the intermediate in the aqueous cleavage of the Si-C bond of SiF3-C≡CH (a cluster model of a low-k film, as made or after a plasma) by acid hydrolysis with H3O⁺ (3 further explicit waters, etchant at 1 mol/L, associative path; at this point: adduct) was studied in B3LYP-D4/C-PCM, where its length of the Si–C bond to the leaving group equals 1.835 Å, its new Si–O bond length equals 1.685 Å and its angle between the newly bound group and the leaving group at the reaction center equals 122 °.